* Mg3ZnS4 (space group P-43m): HSE06 calculated band-gap energy 4.15 eV
* ordered Al0.75In0.25 (space group Pm-3m): r²SCAN calculated band-gap energy 0.00 eV